Computed values

Ir(CH2CHCH2)3* dissociation into Ir(CH2CHCH2)2* and CH2CHCH2* on O-precovered Ir(111) (7.4 O/nm²), slab cell with a surface area of 1.61 nm²
functional: RPBE//rev-vdW-DF2
remark: it binds differently on the clean surface; the clean surface's value is doubtful
change in transition-state energy from the clean surface, with both energies relative to the gas: -0.24 eV

zinc monoxide, S_O, charge +1, spin 1/2, about C1 symmetry, nucleus: O with 4 Zn at 1.94 to 2.00 Å, 3.27 Å from the atom with the most spin, mean of 2 alike
functional: r2SCAN on HSE06 geometries
remark: this charge is never the stable one; not fully relaxed; probably depends on the cell's size; sensitive to the k-mesh
oxygen-17 quadrupole coupling constant (QCC): 0.17 MHz
∫(ρ↑ − ρ↓) dV over the atom's Voronoi cell: 0.042 electrons

gaseous Cu(allyl), name: (allyl)copper
functional: ωB97M-V//ωB97X-D3(BJ)
anion relaxation energy (E_relaxed − E_neutral geometry): -0.03 eV

amorphous In-Ga-O with In:Ga = 3:1, O atom (bonded to 2 In and 1 Ga at 1.82 to 2.12 Å), pristine, quenched model 6
functional: HSE06 on r2SCAN geometries
remark: such values missed their lab check; a learned potential made the glass
¹⁷O quadrupolar coupling constant C_Q: 2.96 MHz

wurtzite-type GaN with indium substituted on 16.7% of the cation sites, (0001) film, equibiaxial strain +3%, one SQS realization (Ga40In8N48), lowest unconstrained path found for polarization switching in 48 f.u.
functional: r²SCAN
remark: not checked against measurements
polarization switching barrier: 96.0 meV per formula unit

rutile TiO2 with 2 Ti replaced by Ga and 1 oxygen vacancy in a supercell of 8 formula units, lowest-energy config. found, fully strained (101) epi film on RuO2, SG P1, ideal rutile a, b, c axes
functional: LDA
remark: not checked against measurements; for one orientation of the dopants; the film keeps a shear from its dopants' order
a-axis length: 4.569 Å
lattice parameter b: 4.431 Å
lattice parameter c: 2.960 Å

the aqueous cleavage of the Si-Si bond of Si(OH)3-SiH2CH3 (a cluster model of carbon-doped silicon) by F⁻, 3 further explicit waters, etchant at 1 mol/L, associative path
functional: B3LYP-D4/C-PCM
remark: this method missed its lab check
increase in Gibbs energy at 25 °C across the pair of points setting the barrier in ωB97M-V: 101.9 kJ/mol

amorphous In-Zn-O with In:Zn = 1:3, O atom (bonded to 1 In and 4 Zn; 3.95 Å from the defect) at an O vacancy holding one H (charge -1; as H on metal; the missing O was bonded to 1 In and 3 Zn; nearest metals In at 1.5 Å, Zn at 1.8 Å, Zn at 1.9 Å, Zn at 2.2 Å and In at 3.3 Å)
functional: HSE06 on r2SCAN geometries
remark: such values missed their lab check; a learned potential made the glass; it may ionize in a larger cell; metals trap two of the electrons, and in HSE06 such forms are almost never as stable as charge +1; the sign means little, as η is near 1
¹⁷O quadrupolar coupling constant C_Q: -1.66 MHz

the reaction CH3C(C)CH* → CH3CCH* + C* on Al/Ru-terminated RuAl(110)
functional: harmonic transition-state theory on rev-vdW-DF2
remark: this method missed its lab check on barriers
log10 of the forward rate constant in s⁻¹ at 200 °C: 4.4
log10 of the forward rate constant in s⁻¹ at 300 °C: 5.9
log10 of the forward rate constant in s⁻¹ at 400 °C: 7.0
lg(k_rev/s⁻¹) at 300 °C, site-normalised, unit coverages: -0.2

cubic Y2O3 in Ia-3, interstitial H, net spin 1 μB at charge 0 and 0 μB at charge -1, in a metastable form at charge 0
functional: HSE06
remark: one charge is never the lowest (negative U); such energies were too low in their lab check
vertical emission energy for radiative electron capture at charge state 0: 2.37 eV
E_abs for electron photoemission to the conduction band from q = -1 (vertical): 5.12 eV

monoclinic ZrO2 in P21/c, La on Zr's site next to Si on Zr's site, charge 0, spin 1/2, about C1 symmetry, nucleus: Zr with 7 O at 2.03 to 2.24 Å, 2.22 Å from the atom with the most spin
functional: HSE06
remark: a lower, rearranged state exists; the isotropic part lacks core polarization
⁹¹Zr anisotropic hyperfine coupling constant b (A∥ = a + 2b): 0.50 MHz

beta-gallium sesquioxide in C2/m, (Ti_Ga–N_O) defect complex, charge 0, on the O site with 3 Ga at 1.84 to 1.94 Å and the Ga site with 6 O at 1.94 to 2.07 Å, atom: Ga with 1 N at 1.85 Å and 3 O at 1.85 to 1.88 Å, 1.9 Å from the defect
functional: PBEsol ΔSCF on r2SCAN geometries
remark: such values missed their lab check, which had only other elements
Ga 2p XPS chemical shift vs. the equivalent site in the defect-free crystal: -0.35 eV
ΔEB(Ga 2p) relative to the perfect-crystal Ga site average: -0.29 eV

clean Co(0001), reaction Cu(acac)2 → Cu(acac)* + acac* (dissociative adsorption), in-plane supercell area 0.84 nm²
functional: r2SCAN+rVV10
remark: not checked against measurements
reaction energy ΔE, separated reactants → product: -2.92 eV
product energy referenced to the separated reactants, at the energetically preferred site found: -3.37 eV

aluminium nitride, (Ge_Al–Ga_Al) defect complex, charge 0, spin 1/2, about Cs symmetry, nucleus: Ga with 4 N at 1.93 to 1.98 Å, part of the defect, 3.21 Å from the atom with the most spin
functional: HSE06
remark: this charge is never the stable one; rough, as it's sensitive to the k-mesh; the isotropic part lacks core polarization
smallest-magnitude principal value of the ⁶⁹Ga hyperfine tensor: 0.04 MHz
intermediate-magnitude principal value of the ⁶⁹Ga hyperfine tensor: -0.12 MHz
gallium-69 hyperfine parameter along the principal axis of strongest coupling: 0.72 MHz

hexagonal lanthanum sesquioxide, (v_O–F_O) defect complex, charge -2, spin 3/2, on the O site with 6 La at a mean 2.73 Å and the O site with 4 La at a mean 2.39 Å, about Cs symmetry, nucleus: La with 6 O at 2.41 to 2.86 Å, 3.69 Å from the atom with the most spin
functional: HSE06
remark: hardly checked against measurements for such a metal; the ground state is unsure; the orbital term is left out, and may be large; the isotropic part lacks core polarization
¹³⁹La isotropic hyperfine coupling constant: -19.4 MHz
anisotropic ¹³⁹La hyperfine coupling constant b (A∥ = a + 2b): 0.76 MHz

aqueous cleavage of the Si-N bond of Si(OPO(OH)2)(OH)2-NHSiH3 (a cluster model of nitride in phosphoric acid) by F⁻ with NH4⁺, 1 M pre-complexed etchant, +3 explicit H2O, associative route
functional: PBE0-D3(BJ)/SMD//B3LYP-D4
remark: this method missed its lab check
reactant-complex free energy at 25 °C, referenced to the free reactants: -36.8 kJ/mol
activation free energy from the separated reactants to the first transition state (Si–F bond formation) at 25 °C: 6.2 kJ/mol
free energy ΔG of the reaction intermediate referenced to infinitely separated reactants (adduct, 25 °C): -49.4 kJ/mol
free energy of the second transition state (Si–N bond breaking) relative to the isolated reactants at 25 °C: -40.3 kJ/mol
ΔG of the product complex vs. separated reactants (25 °C): -66.6 kJ/mol

clean W(110), reaction NMe2* + H* → HNMe2 (ligand's removal by adsorbed hydrogen; following HNMe2 → NMe2* + H*), in-plane supercell area 1.13 nm²
functional: rev-vdW-DF2//r2SCAN+rVV10
remark: not checked against measurements; its electronic state is in doubt
energy of reaction to the adsorbed products (desorption not included): 0.76 eV
energy needed to release the adsorbed product into the gas phase: 1.40 eV

a-SiO2 surface at a coverage of 4.1 OH/nm², gain peak (mostly the antisymmetric Si-O stretch of O bonded to two Si) in the infrared difference spectrum (after less before, reacting groups only, field normal to the surface, 20 cm-1 line width) of the step O-H* + SiMe3(OEt) → O-SiMe2(OEt)* + CH4, 1.5 nm² per periodic cell
functional: r2SCAN+rVV10
remark: such values missed their lab check in r2SCAN+rVV10; one small patch, and a learned potential made the glass; the product may have lower forms
harmonic wavenumber: 1120 cm^-1

HfF4(100) with one added HfF4 unit, reaction Hf* + 4 F* + 3 H(Me2amd)(g) → HfF(Me2amd)3(g) + 3 HF(g) (Me2amd = N,N'-dimethylacetamidinate) at the added Hf atom (originally bonded to 6 F), 1.52 nm² cell
functional: rev-vdW-DF2//r2SCAN+rVV10
remark: r2SCAN+rVV10 missed its lab check on which materials etch
overall energy of reaction per atom etched: 2.70 eV

indium monophosphide, (v_P–Sn_In) defect complex, lowest-energy configuration for each charge state
functional: DD-r2SCAN
transition level ε(2+/0) measured from the VBM: 0.76 eV
pressure coefficient of the (+2/0) charge transition level with respect to the valence band edge: -64 meV/GPa
pressure coefficient of the (+2/0) transition level relative to the conduction band, as depth below the CBM: 151 meV/GPa

the reaction Si2H6* → 2 SiH3* on Co/Si-terminated CoSi(100) precovered with 3.4 CH2CHCH2 per nm², 1.17 nm² cell
functional: optB88-vdW//rev-vdW-DF2
remark: not checked against measurements; the layer rearranges into a higher form than its reference, and a lower one may exist; an adsorbed state may be short-lived; it may split as it lands
reaction energy relative to isolated adsorbed species, without coadsorbate interactions: 0.04 eV

bare Mo(110), band of the C-H stretch of CH bonded to two C and Mo (one mode per cell) at the reacting site before the step C5H5* + H* → CpH (earlier: CpH dissociates at a bond to H), 1.1 nm² cell
functional: r2SCAN+rVV10
remark: such values missed their lab check in r2SCAN+rVV10
harmonic wavenumber: 3196 cm^-1
anharmonic wavenumber ν̃_anh (Morse approximation): 3067 cm^-1
harmonic frequency with H replaced by D: 2364 cm^-1

zinc-blende GaAs in F-43m, interstitial Ti, charge +1, spin 3/2, about Td symmetry, nucleus: Ti with 4 Ga at 2.63 Å and 6 As at 2.85 Å, part of the defect and with the most spin
functional: PBEsol on HSE06 geometries
remark: not checked against measurements
nuclear quadrupole coupling constant CQ of ⁴⁷Ti: 0.00 MHz

hafnium zirconate in P21, Gd_Hf, ordered phase of the alloy
functional: r2SCAN with HSE06 band edges + a polaron self-interaction correction
remark: a charge may not be stable; this method missed its lab check on levels
zero-phonon line (ZPL) for electron capture at q = 0: 4.93 eV
Franck-Condon shift dFC for capture of an electron by a center of charge 0: 1.08 eV
average phonon energy for electron capture in charge state 0: 54 meV
lower bound on the HR factor for electron capture at charge 0: 20.2
configuration-coordinate crossing-point barrier for electron capture by the 0 charge state: 3.41 eV
FWHM at room temperature of the luminescence from electron capture by a centre of charge 0: 0.64 eV

wurtzite GaN in P63mc, B on Ga's site next to Be on Ga's site, charge 0, Cs symmetry, local vibrational mode: the 3rd highest of 11
functional: HSE06 at r2SCAN's lattice
remark: may lie within the host's longitudinal optical band
harmonic wavenumber: 793 cm^-1

uncoated rutile-phase TiO2(110), ordered monolayer of the thiol C10H5F17S (R-SH → RS* + H*, R = 1H,1H,2H,2H-perfluorodecyl, H* on a surface anion), grafting density 2.61 molecules/nm², 1 per simulation cell
functional: optB88-vdW on rev-vdW-DF2 geometries
remark: this kind of calculation missed its lab check; sensitive to the slab's thickness; such changes were mostly too negative
work function change upon coating (vacuum level shift, no band bending): 0.23 eV

amorphous HfO2/amorphous In3GaZn2O8 heterostructure, Hf atom (bonded to 6 O at 1.98 to 2.26 Å; 2.6 Å from the defect's centre; 3.0 Å into the amorphous HfO2 from the interface) at interstitial H (charge +1; 0.7 Å into the amorphous HfO2 from the interface) in a stack
functional: r2SCAN ΔSCF on HSE06 geometries
remark: atoms' shifts narrowly missed their lab check; one small model of the interface; the frozen core made Hf's shifts 21% too large in test molecules
Hf 4f XPS peak shift toward higher binding energy from the average position inside the amorphous HfO2 before the defect is introduced: 0.49 eV

Ge(111) with a single hydrogen atom chemisorbed on each first-layer germanium atom, etch step (*Ge)GeHCl2 → *GeH + GeCl2(g) (GeCl2 leaving), A_cell = 1.25 nm²
functional: HSE06-D3(BJ)//r2SCAN+rVV10
remark: r2SCAN+rVV10 missed its lab check on desorption
energy of reaction to form the isolated products: 1.33 eV

otherwise H-terminated Si(110), band of the antisymmetric deformation of SiH3 bonded to Si (2 modes per cell) at the reacting site after the step SiH3Cl(g) → SiH3* + Cl* (at two bonded surface atoms (bare Si and bare Si)), 1.3 nm² per periodic cell
functional: r2SCAN+rVV10
remark: not checked against measurements; the product may have lower forms
per-cell infrared absorption intensity for light polarized normal to the surface: 2.4 km/mol

single Mn adatom on Rh(111) with both in-plane lattice constants reduced by 3%
functional: PBEsol
remark: the same calculation in r2SCAN+rVV10 missed its lab check on metal adatoms
adatom adsorption energy, E_ads = E(slab+atom) − E(slab) − E(atom): -3.892 eV

the aqueous cleavage of the Ge-H bond of Ge(GeH3)3-H (a cluster model of germanium) by NH2O⁻, 3 further explicit waters, etchant at 1 mol/L, direct path with no adduct
functional: ωB97M-V/SMD//B3LYP-D4
remark: this method missed its lab check; the change with temperature is unreliable; ωB97M-V's barriers for Ge and SiGe are far above those from measured etch rates
Gibbs energy of activation at 80 °C taken as the largest increase from the reactants or any preceding minimum: 131.6 kJ/mol
log10 of the reaction rate per bond in 1/s from the Eyring equation at 80 °C with 1 M etchant: -6.6

one Pb atom on free-standing monolayer 1T-PtS2 with one S vacancy in the upper face, where it lands from above, in a periodic sheet of 47 atoms
functional: HSE06+rVV10 on r2SCAN+rVV10 geometries
highest occupied level relative to vacuum on the atom side: -6.07 eV
E_LUMO − E_vac (atom side): -4.93 eV